TiCu2Al (space group P63/mmc)
functional: HISS
electronic DOS in a window of about ±0.2 eV centered on the Fermi energy: 0.261 states/eV per atom

ordered SrSe0.25Te0.75 (space group Cmmm), on the lattice of Ca4SeTe3
functional: LDA
calculated lowest direct bandgap: 0.881 eV